First-principles data

formula & space group & theory & heat of formation [eV per atom] \\
\hline
CrCdO2 & R-3m, rhombohedral & PBEsol & -1.50 \\